Computed values

We ran DFT (r2SCAN) on Ca2Rh4ZnGe3 (space group P-4m2) and found that its CIE L* is 80, its CIELAB a* is 1, its CIELAB b* is 4 and its colour coordinate C* (CIELAB) is 4.
We ran r2SCAN shifted to the HSE06 gap on Ag₂HgIrF₈ (space group P2/m, No. 10) and found that its n∞ is 1.90, its electronic contribution to the dielectric constant is 3.61, its RI at 589 nm is 2.51, its Δn (long-wavelength limit) is 0.362, its double refraction for 589 nm light is 1.359 and its optical absorption edge at 1 μm⁻¹ (direct transitions only) is 1.82 eV.